DFT results

According to r2SCAN meta-GGA, a defect pair of As-site S and Ga-site Sn in zinc blende gallium(III) arsenide (charge 0) has an avg. Bader charge (2 Ga sites, 5.9 Å from defect center) of 0.67 e.
According to r2SCAN on r2SCAN+rVV10 geometries, a surface Ga atom (bonded to 3 O, and to C of the adsorbate; 0.2 Å below the adsorbate-free surface's top heavy atom) beside reacted hexafluorobutadiene (split into F (on Ga) and C4F5 (on Ga and O)) on bare (010) face of beta-Ga$_{2}$O$_{3}$ (coverage 0.73 per nm²) (remark: the surface is metastable, as it has a lower form; other products may be lower) has a ground-state Bader charge of Ga of 1.68 e and a q$_{Bader}$(Ga) with the core hole (hole charge included) of 2.00 e.